Computed values

At the ωB97M-V//ωB97X-D3(BJ) level, gaseous W(SiH2Cl)Cl4 shows a ground-state multiplicity of 2.

According to ωB97M-V//ωB97X-D3(BJ), gaseous OsH2 (name: osmium dihydride) has a ground-state multiplicity of 3.

At the ωB97M-V//PBE0-D3(BJ) level, gaseous WH2Cp2 shows a spin multiplicity of the ground state of 1.

According to ωB97M-V//PBE0-D3(BJ), gaseous Rh(allyl)(CO)3 has a spin multiplicity of the ground state of 1.

At the ωB97M-V//ωB97X-D3(BJ) level, gaseous TiMeCl⁻ (anion of: chloro(methyl)titanium) (remark: a ground state's spin is unsure) shows a ground-state multiplicity of 2.

According to ωB97M-V//ωB97X-D3(BJ), gaseous Ru(OH)2 (name: dihydroxoruthenium) has a ground-state multiplicity of 5.

At the ωB97M-V//ωB97X-D3(BJ) level, gaseous TaF3(OH)⁻ (anion of: trifluoro(hydroxo)tantalum) shows a ground-state multiplicity of 1.

At the ωB97M-V//ωB97X-V level, gaseous RuH(BH2O)F4 (remark: spin-contaminated; a species has a lower, rearranged form) shows a ground-state multiplicity of 3.

At the ωB97M-V//ωB97X-D3(BJ) level, gaseous Zn(NCO)⁺ (cation of: (isocyanato)zinc) shows a ground-state multiplicity of 1.

At the ωB97M-V//PBE0-D3(BJ) level, gaseous MoCl4(OiPr) shows a spin multiplicity of the ground state of 2.

At the ωB97M-V//PBE0-D3(BJ) level, gaseous MoHCp(CO)3 shows a spin multiplicity of the ground state of 1.

According to ωB97M-V//PBE0-D3(BJ), gaseous RhCp(cod) (cod: 1,5-cyclooctadiene) has a spin multiplicity of the ground state of 1.

At the ωB97M-V//PBE0-D3(BJ) level, gaseous Cr(PF3)6 shows a spin multiplicity of the ground state of 1.

According to ωB97M-V//ωB97X-D3(BJ), gaseous TiCpBr⁺ (cation of: bromo(cyclopentadienyl)titanium) has a ground-state multiplicity of 2.

At the ωB97M-V//ωB97X-D3(BJ) level, gaseous Mo(CO)3(PH3)⁻ (anion of: tricarbonyl(phosphine)molybdenum) shows a ground-state multiplicity of 2.

According to ωB97M-V//ωB97X-D3(BJ), gaseous Fe(PF3)2⁻ (anion of: bis(trifluorophosphine)iron) has a ground-state multiplicity of 4.

At the ωB97M-V//ωB97X-D3(BJ) level, gaseous NBr⁺ (cation of: nitrogen monobromide) shows a ground-state multiplicity of 2.

According to ωB97M-V//ωB97X-D3(BJ), gaseous TiCl(NH3)⁻ (anion of: amminechlorotitanium) (remark: spin-contaminated) has a ground-state multiplicity of 3.

At the ωB97M-V//PBE0-D3(BJ) level, gaseous RhCp(CO)(thf) (thf: tetrahydrofuran) shows a spin multiplicity of the ground state of 1.

According to ωB97M-V//ωB97X-D3(BJ), gaseous OsBr4⁺ (cation of: osmium tetrabromide) has a ground-state multiplicity of 2.

At the ωB97M-V//ωB97X-D3(BJ) level, gaseous Rh(allyl)⁺ (cation of: (allyl)rhodium) shows a ground-state multiplicity of 2.

According to ωB97M-V//ωB97X-D3(BJ), gaseous Mn(OH)2 (name: dihydroxomanganese) has a ground-state multiplicity of 6.

At the ωB97M-V//PBE0-D3(BJ) level, gaseous Ga(OAc) shows a spin multiplicity of the ground state of 1.

At the ωB97M-V//ωB97X-D3(BJ) level, gaseous IrClF5 shows a ground-state multiplicity of 4.